Computed values

Within r²SCAN, S at the W(001)/TiN(001) coincidence interface (A = 0.80 nm² per solute, coincidence lattice of 8:9 surface meshes, azimuthal rotation 45°, TiN strained by -0.2% and -0.2%) (remark: not checked against measurements; an idealized interface, with no sites tried inside the TiN) is found to have a ΔE_seg^s, bulk W substitutional site → W fracture surface (negative if segregation is favored) of -6.80 eV.